Computed values

Within GGA-PBEsol, TlPtF₃ (space group Pm3̄m) is found to have a Poisson's ratio from the Hill-averaged bulk and shear moduli of 0.441, a polycrystalline P-wave velocity of 3.349 km s⁻¹, a polycrystalline transverse sound velocity of 1.090 km s⁻¹ and an elastic-constant Debye temperature T_D of 146.5 K. Ni₅In₂ (space group Cccm) was studied in r²SCAN, where its mean atomic volume equals 13.3 Å³ per atom. ordered CuIn₀.₅Ga₀.₅S₂ (space group I4̄2m) (at 6 GPa) was studied in HSE, where its relative volume change equals -7.338 %. Within r²SCAN, TaNbS₅ (space group Immm) is found to have a formation energy per atom of -0.75 eV/atom.